LAK on r2SCAN geometries gives an O atom (bonded to 3 In and 1 Ga; 3.91 Å from the defect) at interstitial H (charge +1; as a hydroxyl; nearest metals Ga at 2.4 Å, In at 2.6 Å, In at 2.7 Å, In at 3.0 Å and Ga at 3.3 Å) in amorphous InGaZnO_x (In/Ga/Zn molar ratio 2/2/1) (remark: such values missed their lab check; a learned potential made the glass; includes a lasting rearrangement of the glass) an electric quadrupole coupling constant C_Q of the O-17 nucleus of 1.91 MHz.